Calculated properties

| Crystal | System | Functional | Remark | Electronic energy of the doublet relative to the quartet [eV] |
|---|---|---|---|---|
| gaseous WCl2Br2⁻ | quartet, anion of: dibromodichlorotungsten | PBE0-D3(BJ)//ωB97X-D3(BJ) | the doublet is spin-contaminated, so the true gap may differ much | 0.36 |
| gaseous OsCl3 | name: osmium trichloride | ωB97M-V//ωB97X-D3(BJ) | - | 0.55 |
| gaseous Ge2⁺ | quartet, cation of: digermanium | ωB97M-V//ωB97X-D3(BJ) | the doublet is spin-contaminated, so the true gap may differ much | 0.22 |
| gaseous MoO(Me-amd) | name: (N,N'-dimethylacetamidinato)oxomolybdenum | ωB97M-V//ωB97X-D3(BJ) | the doublet is spin-contaminated, so the true gap may differ much | 0.40 |
| gaseous IrF⁺ | quartet, cation of: iridium monofluoride | ωB97M-V//ωB97X-D3(BJ) | the doublet is spin-contaminated, so the true gap may differ much | 0.42 |
| gaseous TaCl(OH) | name: chloro(hydroxo)tantalum | r²SCAN-D4//ωB97X-D3(BJ) | the doublet is spin-contaminated, so the true gap may differ much; a ground state's spin is unsure | 0.09 |
| gaseous RhO | name: rhodium monoxide | r²SCAN-D4//ωB97X-D3(BJ) | the doublet is spin-contaminated, so the true gap may differ much | 0.23 |
| gaseous WOBr | name: bromooxotungsten | PBE0-D3(BJ)//ωB97X-D3(BJ) | the doublet is spin-contaminated, so the true gap may differ much | 0.57 |
| gaseous Ir(NH2)⁺ | quartet, cation of: amidoiridium | PBE0-D3(BJ)//ωB97X-D3(BJ) | the doublet is spin-contaminated, so the true gap may differ much | 0.25 |
| gaseous W(NH2)2⁺ | quartet, cation of: diamidotungsten | PBE0-D3(BJ)//ωB97X-D3(BJ) | the doublet is spin-contaminated, so the true gap may differ much | 0.45 |
| gaseous WCl2Br | name: bromodichlorotungsten | ωB97M-V//ωB97X-D3(BJ) | the doublet is spin-contaminated, so the true gap may differ much | 0.48 |
| gaseous Rh(OH)⁺ | quartet, cation of: hydroxorhodium | r²SCAN-D4//ωB97X-D3(BJ) | the doublet is spin-contaminated, so the true gap may differ much; a ground state's spin is unsure | 0.17 |